* pristine α-Al2O3(0001), surface Al atom (bonded to 3 O, and to F of the adsorbate; 0.5 Å above the adsorbate-free surface's top heavy atom) beside the adsorbed product of the step WF5* → WF4* + F* (earlier: WF6 dissociates at its bond to F), coverage 0.73 per nm²: PBEsol ΔSCF on r²SCAN+rVV10 geometries (remark: its lab check passed, but had no case like this; the product may have lower forms) Al 2p3/2 core-level shift with respect to the substrate line -0.92 eV
* bare AlN(10-10), surface Al atom (bonded to 3 N, and to Ru of the adsorbate; 0.2 Å below the adsorbate-free surface's top heavy atom; one of 2 alike) beside adsorbed RuCp2 (with a ligand detached from its metal), coverage 1.08 per nm²: PBEsol ΔSCF on r²SCAN+rVV10 geometries (remark: its lab check passed, but had no case like this; partly dissociated, with a bond stretched by over 18%) Al 2p3/2 core-level shift with respect to the substrate line 0.68 eV
* fluorinated monoclinic HfO2(-111), with 18.3 F per nm², Al atom (in CH3Al; bonded to C, and to 3 F of the surface) of reacted AlHMe2 (split into CH3Al (on F) and CH4 (with no bond to the surface)), coverage 0.76 per nm²: HSE06 ΔSCF on r²SCAN+rVV10 geometries (remark: not checked against measurements; the surface is metastable, as it has a lower form; other products may be lower) core-level Al 2p3/2 binding-energy shift (relative to Al bonded to H and 2 C in gaseous AlHMe2) 2.77 eV